A Cl atom (bonded to Al of the surface; one of 4 alike) of intact adsorbed SnCl4 on clean (110) surface of NiAl (surface coverage 1.08 nm⁻²) was studied in RPBE ΔSCF on r2SCAN+rVV10 geometries (remark: not checked against measurements; partly dissociated, with a bond stretched by over 18%; at best metastable, as a reacted form is lower), where its Cl 2p3/2 core-electron binding energy shift (ΔCEBE) relative to Cl bound to Sn in an isolated SnCl4 molecule once the adsorbate-free substrate's work function is added equals -3.42 eV.
a near-interfacial V_Si center in a HfO2-on-Si(001) stack (at a depth of 3.1 Å in the Si from interface 1, between its upper (001) surface and HfO2, site bound to 4 Si) was studied in HSE06 (remark: one site in one model; shallow levels aren't counted; includes a wider rearrangement of the stack; the carrier is trapped on other atoms nearby), where its most stable defect charge state with the Fermi energy at the top of the silicon valence band equals 2 e and its stable charge state with the Fermi level at the conduction band minimum of Si equals -2 e.
the reaction Ti(Cp)* → Ti* + (Cp)* on Si-terminated C49-TiSi2(021) (axes a < c < b) was studied in harmonic transition-state theory on rev-vdW-DF2 (remark: this method missed its lab check on barriers; no saddle, and the path may rise further), where its base-10 logarithm of the forward reaction rate constant in s⁻¹ at 200 °C equals -12.2, its base-10 logarithm of the forward reaction rate constant in s⁻¹ at 300 °C equals -7.8, its base-10 logarithm of the forward reaction rate constant in s⁻¹ at 400 °C equals -4.7 and its log₁₀(k_−1/s⁻¹), reverse step, per site with θ = 1 for each reacting adsorbate, T = 300 °C equals 9.5.
a free-standing (101) film of 6 cation layers cut from polar orthorhombic (Pmn21) HfO2 (indexed on a 3.4 × 5.1 × 3.8 Å cell, 1×2 cell, with 1 × (O²⁻ added on the positive face and O²⁻ taken off on the negative face) per 52 Å² cell) was studied in one-shot HSE06 on r2SCAN+rVV10 orbitals and geometries (remark: not checked against measurements), where its energy of the parent bulk crystal relative to the bulk monoclinic (P21/c) phase equals 136.2 meV per cation.
An O atom (bonded to 1 In and 2 Ga at 1.85 to 2.11 Å) in amorphous ternary oxide containing indium and gallium in a mole ratio of 1 to 1 (pristine structure from quench run 2) was studied in r2SCAN (remark: such values missed their lab check; a learned potential made the glass), where its ¹⁷O quadrupolar coupling constant C_Q equals 4.85 MHz and its electric-field-gradient (EFG) asymmetry η equals 0.52.
Within HSE06 on r2SCAN geometries, CeO2 (cerium dioxide) (space group Fm-3m, #225) (CaF2-type, under pure shear stress on (111) along [11-2]) (remark: past the first instability in r2SCAN; on a coarse k-mesh that may miss the band edges) is found to have a band gap at the r2SCAN maximum stress of 3.23 eV.
Within LDA, polar orthorhombic (Pca21) Hf0.5Zr0.5O2 with Al on 6.25% of the cation sites and compensating vacancies on 1.56% of the O sites (clamped to the polar phase's (001) plane at -2% biaxial strain, in its own lowest orientation, one quasi-random Hf15Zr15Al2O63 cell) (remark: not checked against measurements) is found to have an energy relative to the polar o-phase (Pca2_1) film of -21.5 meV per formula unit.
The reaction Si2H6 → SiH2(SiH3)* + H* (opening one of the surface's Si-Ge bonds) on chlorine-passivated Si0.5Ge0.5(100)-(2×1) surface with a single Cl on every dimer atom (A = 1.22 nm² per cell) was studied in HSE06-D3(BJ)//r2SCAN+rVV10 (remark: r2SCAN+rVV10 missed its lab check on barriers; a lower path may exist; a lower, reacted state exists; one random arrangement of the alloy), where its activation energy Ea referenced to the adsorbed state equals 1.88 eV.
a two-atom system of uncharged S and Tc in free space (zero of energy at infinitely separated atoms, lowest electronic state obtained) was studied in scalar-relativistic CCSD(T) (remark: not checked against measurements), where its interaction energy at a separation of 0.3 Å equals 4941.1 eV, its interaction energy at a separation of 0.35 Å equals 3446.3 eV, its interaction energy at a separation of 0.4 Å equals 2437.2 eV, its interaction energy at a separation of 0.45 Å equals 1734.7 eV, its interaction energy at a separation of 0.5 Å equals 1268.5 eV and its interaction energy at a separation of 0.6 Å equals 730.3 eV.
Within scalar-relativistic LDA, a two-atom system of uncharged Tc and Au in free space (zero of energy at infinitely separated atoms, lowest electronic state obtained) (remark: not checked against measurements) is found to have an interaction energy at a separation of 0.4 Å of 7706.2 eV, an interaction energy at a separation of 0.45 Å of 5359.4 eV, an interaction energy at a separation of 0.5 Å of 3811.8 eV, an interaction energy at a separation of 0.6 Å of 2079.9 eV, an interaction energy at a separation of 0.7 Å of 1202.4 eV and an interaction energy at a separation of 0.8 Å of 705.5 eV.
the gas-phase DEA reaction TeOCl + e⁻ → TeO⁻ + Cl was studied in r2SCAN-D4//ωB97X-D3(BJ) (remark: not checked against measurements), where its thermodynamic energy threshold E_thr at 0 K equals 1.00 eV.
scandium-doped wurtzite AlN (27.1% of cation sites) ((0001)-oriented film at 0% biaxial strain, single Al35Sc13N48 special quasirandom structure) was studied in r2SCAN+rVV10, where its crystal volume per cation-sublattice site equals 22.60 Å³, its ratio of lattice constants c/a equals 1.551, its average internal parameter u equals 0.3911 and its mean in-plane stress (tensile positive) equals 0.0 GPa.
Within RPBE//rev-vdW-DF2, adsorbed SiClCH3 on Ru(0001) (remark: the same calculation in rev-vdW-DF2 missed its lab check) is found to have an E_f (vs. CH4(g), SiH4(g), HCl(g), H2(g)) of -1.54 eV.
Within HSE06-D3(BJ)//r2SCAN+rVV10 with a CCSD(T) cluster correction, the etch step (*O)3Si(CH3) + HF(g) + HF(g) → (*O)3SiF + CH4(g) + HF(g) (HF replacing CH3, with a second HF as the proton's relay) on amorphous SiO2 with 4.1 Si-CH3 per nm² (at the Si that starts bonded to O at 1.61, O at 1.64, O at 1.66 and C at 1.84 Å, whose 1.84 Å bond breaks, 1.45 nm² cell) (remark: not checked against measurements; one patch of a glass that a learned potential made; one site of one small amorphous model) is found to have an E_coads (both molecules before reaction, negative when bound) of -0.80 eV.
Within detailed balance with unit sticking on RPBE//rev-vdW-DF2, cyclo[CH2CH2CH2CHCH] adsorbed on Mo(110) (remark: the same calculation in rev-vdW-DF2 missed its lab check on binding energies) is found to have a log10(k_des/s⁻¹) at 200 °C of 11.8, a log10(k_des/s⁻¹) at 300 °C of 12.8 and a log10(k_des/s⁻¹) at 400 °C of 13.6.
Co segregant at the N-terminated Ru(0001)/TiN(111) coincidence interface (interfacial solute density of one atom per 1.01 nm², 16:13 surface cells in coincidence at 13.9°, TiN side strained by 0.3% and 0.3%) was studied in r2SCAN (remark: not checked against measurements; an idealized interface, with no sites tried inside the TiN), where its E_seg at the most favorable segregation site, relative to a substitutional site in bulk Ru (negative if bound) equals -0.58 eV.
Within DD-PBE0, interstitial hydrogen in amorphous indium zinc oxide (In:Zn = 1:3) (per-site values, averaged) (remark: a learned potential made the glass; not checked against measurements; in r2SCAN it would probably ionise first at some sites; a larger cell would probably lower r2SCAN's barrier at some sites) is found to have a lowest elementary-step migration energy of metal-bound H to another metal, charge -1 of 0.69 eV.
Within r2SCAN-D4//ωB97X-D3(BJ), the gas-phase dissociation Co(CO)2(NO)(CNMe) → Co(CO)2(NO) + CNMe (CNMe: methyl isocyanide) (remark: not checked against measurements) is found to have a bond dissociation energy D_0 of 2.00 eV.
adsorbed WI3 on W(110) was studied in rev-vdW-DF2 (remark: this method missed its lab check; a bond is so stretched that an adsorbate may be little more than its pieces; some starts fell apart, so it may be short-lived), where its binding energy to the surface (negative if bound) equals -7.43 eV and its formation energy relative to W(s), HI(g) and H2(g) equals -5.53 eV.
Within r2SCAN with semicore states, an O atom (bonded to 1 Ga and 3 Zn at 1.92 to 2.04 Å) in In-Ga-Zn oxide (amorphous, 1:3:6 metal atomic ratio) (pristine structure from quench run 1) (remark: such values missed their lab check; a learned potential made the glass) is found to have a ¹⁷O quadrupolar coupling constant C_Q of -2.56 MHz.
SSb3Zr5 (space group P63/mcm, #193) (r2SCAN-optimized geometry) was studied in PBEsol + Boltzmann transport with a constant relaxation time (remark: the same calculation in r2SCAN missed its lab check on Hall coefficients for a constant mean free path; a component's sign depends on the scattering that is assumed; so anisotropic that a polycrystal's value can lie far from the mean), where its 295 K ordinary Hall coeff. (low field, B along a, − for electrons, + for holes) equals -0.676 ×10⁻¹⁰ m³/C, its low-field ordinary RH (295 K, H ∥ c) equals 0.595 ×10⁻¹⁰ m³/C and its ordinary Hall coefficient R0 in the weak-field limit at 295 K, averaged over directions (negative for electron-like carriers) equals -0.252 ×10⁻¹⁰ m³/C.
An O atom (bonded to 3 In and 1 Zn; 2.95 Å from the defect) at an O vacancy (charge 0; the missing O was bonded to 1 In and 3 Zn; nearest metals In at 1.5 Å, Zn at 1.8 Å, Zn at 1.9 Å, Zn at 2.6 Å and Zn at 3.0 Å) in In-Ga-Zn oxide (amorphous, 5:1:6 metal atomic ratio) was studied in HSE06 on r2SCAN geometries (remark: such values missed their lab check; a learned potential made the glass), where its ¹⁷O quadrupolar coupling constant C_Q equals 2.97 MHz.
the aqueous complexation reaction Au(H2O)2⁺ + C2H4NO2⁻ = Au(C2H4NO2)(H2O)⁰ + H2O (ligand, in any protonation state: glycinate) was studied in LC-ωPBE-D3(BJ)/SMD//B3LYP-D4 with no outer waters (remark: the same calculation in ωB97M-V/SMD missed its lab check; the method's mean absolute error on like measurements is 8.8 log units), where its log10 of the stability constant at 25 °C equals 16.2.
interstitial-type O defect near the boundary of non-crystalline Al2O3 on non-crystalline InGaZnO4 (5.3 Å into the amorphous InGaZnO4 from interface 2, bonded to 1 Ga + 1 O + 1 Zn at charge +2, bonded to 1 Ga + 2 In at charge -2) was studied in HSE06 (remark: one site in one model; the defect moves or rebonds away from this site; its depth differs with its charge), where its net spin magnetic moment in charge state +2 equals 0.00 Bohr magnetons, its nearest-neighbour distance of the O atom (O–O), q = +2 equals 1.431 Å and its net atomic charge on the O atom from IAO population analysis, charge state +2 equals -0.52 e.